GGA-PBEsol run on SnSiGeO6 in P1, No. 1, (010) biaxial strain, ε∥ = +2.4%, ε⊥ = 0 finished: mean distance to the nearest neighbour = 1.708 Å, shortest distance from Sn to its first shell of neighbours = 1.945 Å, longest distance from Sn to its first shell of neighbours = 1.952 Å
PET-OMAD-S (machine-learned potential) run on SiGe in P63mc, -3% biaxial strain in the (11-20) plane finished: volume = 20.5 Å³/atom
PET-MAD-S 1.6 (machine-learned potential) run on Ge2ZrSnO6 in R3m, No. 160, pressurized to 9 GPa finished: volume = 13.1 Å³/atom
GGA-PBE run on ZrC (zirconium monocarbide) in P6_3/mmc, No. 194, input structure in space group P63/mmc finished: density = 6.573 g/cm³, mean distance to the nearest neighbour = 2.355 Å, lattice constant a = 3.378 Å, lattice constant c = 5.278 Å, shortest distance from Zr to another atom = 2.355 Å [measured: ZrC (Fm-3m): density 6.7 g/cm³ (ceramic, bulk density)]
MACE-MPA-0 (machine-learned potential) run on RuFeTe4 in P2/m, No. 10, uniaxially strained by +2% along [010] finished: volume = 22.7 Å³/atom
GGA-PBE run on Nb3TiO8 in C2/m, No. 12 finished: lattice constant a = 9.715 Å, lattice constant b = 5.954 Å, lattice constant c = 4.853 Å, density = 5.379 g/cm³, mean distance to the nearest neighbour = 2.027 Å, β of the conventional cell = 90.75 °
MACE-MPA-0 (machine-learned potential) run on NiMoP2 in P63/mmc, +2.4% uniaxial strain along [0001] finished: volume = 13.4 Å³/atom
GGA-PBE run on GaBSb2 in P3m1, No. 156 finished: density of states within about 0.2 eV of the Fermi level = 0.097 states/eV per atom
SevenNet-0 (machine-learned potential) run on ordered Mg0.5Zn0.5O in Cm, No. 8 finished: energy relative to the Cm order with 56% unlike pairs = -1.987 meV/atom
MACE-MPA-0 (machine-learned potential) run on Ce3Ga in Pm-3m, No. 221, pressurized to 1.5 GPa (remark: without LO-TO splitting) finished: highest zone-center phonon = 115 cm-1
r2SCAN meta-GGA run on LiBiTeO6 in Imma, No. 74, +1% equibiaxial strain in (001) finished: longest distance from O to its first shell of neighbours = 2.104 Å, strain normal to the (001) plane = -0.755 %
r2SCAN meta-GGA run on Ga2Al2PAs3 in P-4m2, +1% biaxial strain in the (001) plane finished: static dielectric constant = 11.6
r²SCAN+D3(BJ) run on Bi2SSeTe in R3m, No. 160 finished: calculated band gap = 0.38 eV
mBJ run on HfSn3O8 in C222, No. 21, at the lattice parameters of HfTi3O8 finished: electron effective mass = 0.45 m_e
PBE+D3(BJ) run on TaTi3Te8 in P-3m1 finished: formation energy = -0.61 eV/atom
GGA-PBEsol run on Ge2SiN4 in R3m, No. 160 finished: volume = 9.5 Å³/atom
GGA-PBEsol run on PtPdSi2 in P2_1/m, No. 11, uniaxially strained by -0.5% along [100] finished: density of states within about 0.2 eV of the Fermi level = 0.235 states/eV per atom, energy relative to the unstrained cell = 0.306 meV/atom, uniaxial stress, positive in tension = -1.014 GPa
vdW-DF-cx run on TaMoS2Te2 in P-6m2 finished: volume = 21.5 Å³/atom
GGA-PBEsol run on Ta3VO10 in Pm, No. 6, +1.6% equibiaxial strain in (001) (remark: doubtful) finished: electron effective mass = 3.05 m_e
GW (G0W0@PBEsol) run on GaAlN2 in P3m1 finished: calculated band gap = 4.30 eV
PBE0@PBE run on BN (boron nitride), two-dimensional structure finished: calculated smallest direct gap = 6.849 eV
PET-OMat-S+D3(BJ) (machine-learned potential) run on ordered WSe0.5Te1.5 in P-3m1, No. 164, ordered P-3m1 structure with 20% unlike-atom pairs finished: bulk modulus = 51 GPa
GGA-PBEsol run on TiGeSi in F222, No. 22 finished: density of states within about 0.2 eV of the Fermi level = 0.374 states/eV per atom
PBE+D3(BJ) run on ordered W0.5Mo0.5S2 in P-6m2, No. 187, uniaxially strained by +2.4% along [0001] finished: static dielectric constant = 11.8